First-principles data

PBEsol+DMFT gives Ta2Co (I4/mcm) a largest paramagnetic-state d-shell local moment at long times of 0.077 μB, a maximum equal-time d-shell moment of 1.435 μB and a quasiparticle mass enhancement factor m*/m_b of 1.075.

PBEsol+DMFT predicts that Pd3Si (Pm-3m) has a largest paramagnetic-state d-shell local moment at long times of 0.022 μB, a maximum equal-time d-shell moment of 0.723 μB and a quasiparticle mass enhancement factor m*/m_b of 1.059.

PBEsol+DMFT gives Pd3Pt2Ni3 (R3m) a largest paramagnetic-state d-shell local moment at long times of 0.600 μB, a maximum equal-time d-shell moment of 1.066 μB and a quasiparticle mass enhancement factor m*/m_b of 2.027.

PBEsol+DMFT predicts that GdFeO3-type LaTiO3 ([010]–[001] shear strain: +2.25%) has a largest paramagnetic-state d-shell local moment at long times of 0.466 μB, a maximum equal-time d-shell moment of 1.353 μB and a quasiparticle mass enhancement factor m*/m_b of 1.876.